Computed values

| formula | symmetry | system | method | remark | E_vac − EF [eV] |
|---|---|---|---|---|---|
| Mg3Ga | R-3m | (0001) surface, 9.9 Å film | r2SCAN meta-GGA | doubtful: the k-mesh, or the interpolation on it, may be too coarse | 3.7 |
| (11-20) HgSnBi2 surface | R-3m, no. 166 | t_film = 4.4 Å | optB86b-vdW | - | 4.6 |
| (001) B19 WIr surface | - | t_film = 19.2 Å | r2SCAN meta-GGA | - | 5.1 |
| MgSnP | - | (100) thin film, about 9 Å thick, orientation given in the ordered crystal's axes, with cadmium in place of the outermost magnesium | mTASK | - | 3.5 |
| (10-11) AlB2 surface | P6/mmm, no. 191 | t_film = 18.3 Å | DFT-LDA | - | 4.6 |
| HfTaS3Se | - | Nb-on-Ta substitution in a sheet, 1 in every 6 substituted | BEEF-vdW | doubtful | 5.4 |
| (001) Ta3Nb2C5 surface | Immm, no. 71 | t_film = 15.7 Å | DFT (PBEsol) | - | 4.2 |
| (110) Mg4Rh5Zn surface | P4/mmm, no. 123 | t_film = 4.3 Å | r²SCAN+SOC | - | 4.0 |
| (11-20) PtAg2Cu4 surface | R3m, no. 160 | t_film = 4.1 Å | N12 | - | 4.2 |
| (001) Sc3GeTe2 surface | Fddd, no. 70 | t_film = 12.0 Å | r2SCAN meta-GGA | - | 3.7 |
| (100) Ba3Pt7Ga2 surface | C2/m, no. 12 | t_film = 13.8 Å | r2SCAN meta-GGA | - | 3.3 |
| La6CSb2 | - | (111) thin film, about 12 Å thick, orientation given in the ordered crystal's axes, with yttrium in place of the outermost lanthanum | HSE06 hybrid DFT | - | 3.5 |